formula; space group; theory; static dielectric constant κ
monoclinic BaLa2(Te3O8)(TeO3)2; C2/c; DFT (r2SCAN); 20.5